Computed values

Compound, Space group, Case, Theory, Remark, Vacuum work function [eV]
SnHgCa, P6_3mc, "(10-10) face, 8.3 Å thick layer", DFT (r2SCAN), -, 4.02
ZnAg4Mg5, P4/mmm, "(101) face, 9.8 Å thick layer", DFT-PBEsol, -, 3.80
Ga2Ir4SrGe4, -, "(001)-oriented film, roughly 9 angstroms thick, using the ordered phase's crystallographic axes, outermost germanium atoms replaced by tin", hybrid DFT (HSE06), doubtful: this k-mesh is coarse for a metal, 4.78
GaMg2, R32, "(10-10) face, 6.2 Å thick layer", AM05, -, 3.11